Simulation summary

formula	functional	remark	result
gas-phase reaction [Sr(NEt2)2]2 → 2 Sr(NEt2)2	ωB97M(2)//PBE0-D3(BJ)	not checked against measurements	ΔH_diss(298 K) 242.4 kJ mol⁻¹
gas-phase dissociative ionization e⁻ + AlMe2(SH) → AlMe(SH) + CH3⁺ + 2 e⁻	ωB97M-V//ωB97X-D3(BJ)	not checked against measurements	thermodynamic threshold energy at 0 K 13.35 eV